{"compound": "substrate-free ZrO₂ film with a thickness of 8 cation layers, cut parallel to the (011) plane of the polar Pca21 crystal", "system": "clean slab at -3% equibiaxial strain, polar axis along [001]", "method": "LDA on r2SCAN+rVV10 geometries", "remark": "not checked against measurements", "energy of the equally strained crystal that it was cut from relative to the bulk monoclinic (P21/c) phase without strain [meV per cation]": 64.5}
{"compound": "splitting of Hf(NH₃)I₃* into HfI₃* + NH₃* on the mixed hafnium/nitrogen-terminated HfN(100) surface", "method": "harmonic transition-state theory on r2SCAN+rVV10//rev-vdW-DF2", "remark": "the same calculation in rev-vdW-DF2 missed its lab check on barriers", "log10 of the forward rate constant in s⁻¹ (200 °C)": 7.1, "log10 of the forward rate constant in s⁻¹ (300 °C)": 8.1, "log10 of the forward rate constant in s⁻¹ (400 °C)": 8.8}